First-principles data

| Compound | Space group | System | Theory | Remark | Defect formation energy [eV] |
|---|---|---|---|---|---|
| Hf2ZrCr2N5 | R-3m, no. 166 | neutral N self-interstitial (N_i), 40-atom cell, from the pure elements | r²SCAN+rVV10 | doubtful: it includes the strain energy of another functional's geometry | 1.23 |
| ZrTiNbN3 | I4mm, no. 107 | neutral antisite Nb on the Zr sublattice (Nb_Zr), 30-atom cell, from the pure elements | DFT (PBEsol) | - | 1.31 |
| Pt5CdP | P4/mmm | neutral Cd-on-P antisite, 28-atom cell, from the pure elements | MACE-MPA-0 (machine-learned potential) | - | 3.14 |
| Hf6VC7 | C2/m, no. 12 | neutral C vacancy (Vac_C) (site 4 of 4), 42-atom cell, from the pure elements | DFT (PBEsol) | - | -0.24 |
| Sr2CdAs2 | Cmc21 | neutral As vacancy (8-fold site), 30-atom cell, from the pure elements | HSE06 hybrid DFT | doubtful: it includes the strain energy of another functional's geometry | 3.29 |
| Ir3Cu | C2/m | neutral C interstitial, 36-atom cell, Ir-rich | DFT (PBEsol) | - | 1.75 |
| HfPtSi | P2_1/m, no. 11 | neutral Pt self-interstitial (Pt_i), 36-atom cell, from the pure elements | HSE06 hybrid DFT | doubtful: it includes the strain energy of another functional's geometry | 3.78 |
| Pb4AsI5 | P-1, no. 2 | neutral Pb vacancy (V_Pb) (next to 1 As and 5 I), 30-atom cell, from the pure elements | MACE-MPA-0 (machine-learned potential) | - | 1.34 |
| Sc3RuRh2Ga3 | P-62m | neutral Sc vacancy, 27-atom cell, from the pure elements | DFT (PBEsol) | - | 3.34 |
| Mg3Y4Ru2 | P2/m | neutral Mg-on-Ru antisite, 36-atom cell, from the pure elements | r2SCAN meta-GGA | - | 1.06 |
| TiHf5C5N | P2/m | neutral N interstitial, 24-atom cell, from the pure elements | HSE06 hybrid DFT | doubtful: it includes the strain energy of another functional's geometry | 3.42 |
| ordered HgS0.25Se0.5Te0.25 | I-42m, no. 121 | neutral antisite Se on the S sublattice (Se_S), 32-atom cell, from the pure elements | DFT (PBEsol) | - | -0.01 |
| La2NiIn10 | I4/mmm, no. 139 | neutral antisite In on the La sublattice (In_La), 26-atom cell, from the pure elements | r2SCAN meta-GGA | doubtful | 2.34 |
| GdSF | P4/nmm | neutral Gd vacancy, 24-atom cell, from the pure elements | SevenNet-0 (machine-learned potential) | - | 8.74 |
| ordered TaWS3.5Te0.5 | P3m1, no. 156 | neutral antisite Te on the S sublattice (Te_S) (site 3 of 7), 36-atom cell, from the pure elements | HSE06+D3(BJ) | doubtful: it includes the strain energy of another functional's geometry | 0.99 |
| Sc3GaAl2N6 | P-3m1 | neutral Sc vacancy (site 2 of 2), 48-atom cell, from the pure elements | DFT (PBEsol) | doubtful | 9.14 |
| BeZnTe2 | P3m1, no. 156 | neutral antisite Zn on the Te sublattice (Zn_Te) (next to 1 Be and 3 Zn), 36-atom cell, from the pure elements | MS-B86bl | doubtful: it includes the strain energy of another functional's geometry | 3.42 |
| Fr2LiInCl6 | Fm-3m, no. 225 | neutral Li self-interstitial (Li_i), 30-atom cell, from the pure elements | PET-MAD-S 1.6 (machine-learned potential) | - | 0.03 |
| Sr2Pt3AgAl4 | P-4m2, no. 115 | neutral Sr vacancy (V_Sr), 30-atom cell, from the pure elements | r2SCAN meta-GGA | - | 3.15 |
| CaWO4 | P2/c, no. 13 | neutral W vacancy (V_W), 24-atom cell, from the pure elements | r²SCAN+D3(BJ) | - | 13.50 |
| cubic K2OsBr6 | - | neutral Br vacancy (V_Br), 36-atom cell, from the pure elements | PET-OMat-S (machine-learned potential) | - | 1.73 |
| LaZn3N3 | P6_3/mmc, no. 194 | neutral La vacancy (V_La), 42-atom cell, from the pure elements | SevenNet-0 (machine-learned potential) | - | 5.05 |
| Ti4C2AsSe | P-6m2, no. 187 | neutral C vacancy (V_C), 32-atom cell, from the pure elements | optB88-vdW | doubtful: it includes the strain energy of another functional's geometry | 3.02 |
| Pd3NiSi4 | Pm, no. 6 | neutral antisite Ni on the Pd sublattice (Ni_Pd) (site 3 of 3), 32-atom cell, from the pure elements | PET-OMat-S (machine-learned potential) | - | 0.22 |